First-principles data

## ZnCu2SiS2Se2 (space group P1)
DFT-PBEsol results
directionally averaged hole effective mass (harmonic mean): 0.426 m0

## CO2 (space group P42/mnm), at 1 GPa
HSE06+D3 results
remark: doubtful: two programs disagree under rVV10
directionally averaged hole effective mass (harmonic mean): 2.849 m0

## anatase titanium dioxide (space group I4_1/amd)
DFT-PBEsol results
directionally averaged hole effective mass (harmonic mean): 1.418 m0
measured: hole mass = 0.8 m_e (anatase, 298 K)

## calcium tin telluride Ca4SnTe5 (space group I4/mmm), external pressure of 6 GPa
DFT-r2SCAN results
directionally averaged hole effective mass (harmonic mean): 0.068 m0

## Ga6S2OSe6 (space group Imm2)
DFT-r2SCAN results
remark: doubtful
directionally averaged hole effective mass (harmonic mean): 0.754 m0

## Ba5N2SeS (space group Cm)
DFT-r2SCAN results
remark: doubtful: two programs disagree under PBEsol
directionally averaged hole effective mass (harmonic mean): 1.138 m0

## lithium titanium bromide Li2TiBr6 (space group P-31m), same cell size and shape as Li2HfBr6
rev-vdW-DF2 results
directionally averaged hole effective mass (harmonic mean): 0.980 m0
VRH shear modulus G: 7.46 GPa
polycrystalline Young's modulus (Hill): 18.46 GPa
elastic constant C11: 35.57 GPa
elastic constant C12: 9.76 GPa

## titanium platinum indium antimonide Ti2Pt2InSb (space group I-42d), +2.4% isotropic strain within the (001) plane
LAK results
directionally averaged hole effective mass (harmonic mean): 0.758 m0